Calculated properties

isolated Co adatom on 2 ML of pseudomorphic Co on Cu(100) by r²SCAN+rVV10 (remark: this method missed its lab check on metal adatoms; the added element's arrangement is assumed) -> adatom adsorption energy, E_ads = E(slab+atom) − E(slab) − E(atom) -4.001 eV